Calculated properties

| formula | space group | functional | remark | result |
|---|---|---|---|---|
| Pb3 Sr1 Te4 | Cmmm | GGA-PBEsol | - | G_Hill 23.23 GPa; Hill-averaged Young's modulus 58.88 GPa; Hill-averaged Poisson ratio 0.267; polycrystalline longitudinal sound velocity 3.146 km s⁻¹; isotropic aggregate V_S 1.773 km s⁻¹ |
| H4 In3 S4 Tl1 | P1 | MACE-MPA-0+D3(BJ) (machine-learned potential) | doubtful: it relaxed to a cell whose proportions differ from the given one's by over 8% | G_Hill 7.18 GPa; Hill-averaged Young's modulus 18.61 GPa; maximum phonon frequency at Γ (simulation cell) 4175 cm^-1; Hill-averaged Poisson ratio 0.296 |
| Al1 Bi1 Cd1 Te1 | R3m | PET-OMAD-S (machine-learned potential) | - | G_Hill 17.39 GPa; Hill-averaged Young's modulus 45.64 GPa; C11 66.70 GPa; C12 27.74 GPa; C13 25.83 GPa; C33 73.10 GPa |
| Sc1 Se3 Si1 | R-3 | rVV10 | - | G_Hill 19.01 GPa; Hill-averaged Young's modulus 47.87 GPa; C11 98.26 GPa; C12 24.97 GPa; C13 12.56 GPa; C33 37.58 GPa |